Simulation summary

At the PBEsol level, La2RuCuSb4 (P-4m2) shows a net magnetic moment μ of 0.00 μB/atom.